Within r²SCAN, a Ga atom (bonded to 4 O; 3.75 Å from the defect) at an O vacancy (charge 0; the missing O was bonded to 1 In, 1 Ga and 1 Zn; nearest metals In at 1.9 Å, Zn at 2.0 Å, Ga at 2.0 Å, Zn at 3.2 Å and Zn at 3.3 Å) in amorphous indium gallium zinc oxide with an atomic ratio of In:Ga:Zn = 1:1:4 (remark: not checked against measurements; a learned potential made the glass; it may ionize in a larger cell; with the core hole its sign may differ) is found to have an initial-state chemical shift of the Ga 1s binding energy from its mean in the defect-free film of 0.10 eV and an initial-state Ga 1s core-level binding energy shift relative to the same atom in the defect-free structure of 0.03 eV.
Within HSE, oxygen-vacancy–sulfur complex near the interface of an amorphous Al$_{2}$O$_{3}$ film on amorphous InGaZnO$_{4}$ (in the amorphous Al$_{2}$O$_{3}$, 2.0 Å away from interface 1) (remark: one site in one model) is found to have a total spin magnetic moment (q = 0) of 0.00 μ_B, a minimum bond length at the S atom (S–Al bond), charge state 0 of 2.193 Å and a q$_{IAO}$(S), charge state 0 of -0.38 e.
A C atom (bonded to O and 2 C, and to Rh of the surface; C-O 1.37 Å, C-C 1.47 to 1.52 Å, C-surface Rh 2.12 Å) of intact adsorbed hexafluoroacetylacetone (enol) on clean Rh(111) (θ = 1.01 nm⁻²) was studied in r2SCAN on r2SCAN+rVV10 geometries, where its ground-state partial charge on C from Bader analysis equals 0.60 e, its Bader atomic charge q(C) in the core-hole final state, hole charge counted equals -0.44 e and its extra electrons in the adsorbate's Bader volumes with the core hole relative to the ground state (overestimate of charge transfer) equals 0.88.
Within transition-state theory on r2SCAN+rVV10, the reaction O-H* + O-AlMe(OiPr)* → (O)2Al(OiPr)* + CH4 (later ligand exchange; following O-H* + AlMe2(OiPr) → O-AlMe(OiPr)* + CH4; the grafted Al is bonded to two O of the surface) on a-InGaZnO$_{4}$ surface, OH coverage 6.9 nm⁻² (1.16 nm² surface cell) (remark: this method missed its lab check on barriers; one patch of a glass that a learned potential made) is found to have a log10[k(100 °C)/s⁻¹] of -16.4, a log10[k(200 °C)/s⁻¹] of -10.3, a log10[k(300 °C)/s⁻¹] of -6.3 and a log10[k(400 °C)/s⁻¹] of -3.5.
Within HSE, F on C's site in C (Fd-3m) (net spin 1 μB at charge +2 and 0 μB at charge +1) (remark: may be a broken-symmetry spin state; such values missed their lab check) is found to have a ΔE$_{rel}$ at q = +2, initial geometry q = +1 of 0.16 eV, a mean number of phonons emitted (Huang–Rhys factor) on relaxing in charge state +2 from the charge +1 geometry of 2.9, an effective vibrational quantum ħΩ at charge +2 along the generalized coordinate Q between charge states +2 and +1 of 54 meV, a ΔE$_{rel}$ at q = +1, initial geometry q = +2 of 0.16 eV, a mean number of phonons emitted (Huang–Rhys factor) on relaxing in charge state +1 from the charge +2 geometry of 2.1 and an effective vibrational quantum ħΩ at charge +1 along the generalized coordinate Q between charge states +2 and +1 of 77 meV.
Within rev-vdW-DF2//r2SCAN+rVV10, HCOOH on 1 ML OH-capped 4H-SiC(0001) (one OH atop each top Si) (1.02 intact molecules per nm²) (remark: not checked against measurements; an idealized termination) is found to have an adsorption energy E$_{ads}$ (negative = exothermic) of -0.56 eV.
Within r²SCAN, an O atom (bonded to 2 In, 1 Ga and 1 Zn at 1.86 to 2.20 Å) in amorphous indium gallium zinc oxide with an atomic ratio of In:Ga:Zn = 3:1:2 (defect-free, melt-quenched sample 2) (remark: such values missed their lab check; a learned potential made the glass) is found to have a ¹⁷O quadrupole coupling C_Q (eQV_zz/h) of -2.32 MHz and a quadrupolar asymmetry parameter η$_{Q}$ of 0.55.
A Si atom (bonded to 2 H, and to 3 Mo of the surface) of intact adsorbed SiH4 on clean Mo(110) (θ = 0.89 nm⁻²) was studied in r2SCAN on r2SCAN+rVV10 geometries (remark: partly dissociated, with a bond stretched by over 18%; at best metastable, as a reacted form is lower), where its ground-state partial charge on Si from Bader analysis equals 1.52 e, its Bader atomic charge q(Si) in the core-hole final state, hole charge counted equals 0.45 e and its extra electrons in the adsorbate's Bader volumes with the core hole relative to the ground state (overestimate of charge transfer) equals 1.47.
A C atom (in C4H10Al; bonded to 2 H, C and Al; one of 2 alike) of reacted AlEt3 (split into C4H10Al (on Ge) and C2H5 (on Si)) on Si0.5Ge0.5(100)-(2×1), with one H on each dimer atom (coverage 0.82 per nm²) was studied in HSE06 ΔSCF on r2SCAN+rVV10 geometries (remark: its lab check passed, but had no case like this; one random arrangement of the alloy; other products may be lower), where its C 1s BE (vs. E$_{vac}$ of the adsorbate-free surface, one-point calibration to experiment) equals 288.45 eV.
Within B3LYP-D4/C-PCM with no outer waters, [Ga(OH)$_{4}$]- in aqueous media (tetrahedral, S = 0) is found to have an O–H bond length of the H with the most positive partial charge of 0.968 Å, a zero-point energy correction of 133.1 kJ/mol, a Ga–L sym. str. harmonic freq. of 567 cm-1 and a gallium coordination number (CN) of 4.
Within transition-state theory on optB88-vdW//r2SCAN+rVV10, the reaction CoCp(CO)2 → C7H4CoO2* + H* (by C-H scission; CoCp(CO)2 = dicarbonyl(cyclopentadienyl)cobalt) on Cu2O(100) with 5.6 bridging OH per nm² (a model of copper's native oxide) (1.43 nm² cell, gas at 10 Pa) (remark: r2SCAN+rVV10 missed its lab check on sticking probabilities; with estimated vibrations) is found to have an E$_{a}$(from adsorbed state, 250 °C) in the Arrhenius rate law of 1.25 eV, a log10 of the first-order rate constant for reaction of the adsorbed species, in s⁻¹, at 250 °C of 0.4, a log10 of the backward rate constant (s⁻¹) at 250 °C of -0.1 and a log10 of the site-normalized forward reaction rate in s⁻¹ at 250 °C, treating the reaction as irreversible of -5.6.
Within transition-state theory on ωB97M-V//r2SCAN+rVV10, the reaction [C2H2N3]* + Mo(CO)6 → [C2H2N3]Mo(CO)5* + CO at a full inhibitor layer of 1,2,4-triazole (bound by triazole + OH* → C2H2N3* + H2O; 2.7 per nm²) on amorphous Al2O3 with 7.2 OH per nm² (1.11 nm² cell, gas at 10 Pa) (remark: not checked against measurements; an unconfirmed saddle; one patch of a glass that a learned potential made; the slab has a lower form; with estimated vibrations) is found to have a log10 of the net rate per site in s⁻¹ at 150 °C, ignoring competing reactions of -10.9, a log10 of the net rate per site in s⁻¹ at 250 °C, ignoring competing reactions of -8.8 and a log10 of the net rate per site in s⁻¹ at 350 °C, ignoring competing reactions of -7.3.